DFT (PBE) gives Ge2SiC (space group P-4m2) (+1% biaxial strain in the (001) plane) a theoretical energy band gap of 0.0 eV.
vdW-DF-cx gives YScIn2N4 (space group Cm, No. 8) (+4.5% [001]/[010] shear strain) a theoretical energy band gap of 1.1 eV.
DFT (LDA) predicts that Ag3Cu3Sn2 (space group Pmm2, No. 25) (+1.5% biaxial strain in (001), no Poisson relaxation) has a theoretical energy band gap of 0.0 eV.
DFT (r2SCAN) gives silver perrhenate (space group I41/a, No. 88) a m_e* of 1.10 mₑ.